First-principles data

ceria (cerium(IV) oxide), Pb dopant on a Ce site; r²SCAN with HSE06 band edges (remark: such peaks were too low in GaN); emission peak energy for radiative hole capture in charge state -2: 1.50 eV
GaAlSb2 (P-4m2), Fe on Al's site, an ordered alloy; r²SCAN+rVV10 with HSE06 band edges (remark: such peaks were too low in GaN; this method missed its lab check on levels); PL band maximum ħω_max for radiative capture of a CBM electron in charge state 0: 0.51 eV
GaAl7N8 (#8), silver substitutional on gallium (Ag_Ga), atomically ordered alloy; r²SCAN with HSE06 band edges + a polaron self-interaction correction (remark: such peaks were too low in GaN); PL band maximum ħω_max for radiative capture of a CBM electron in charge state -1: 1.70 eV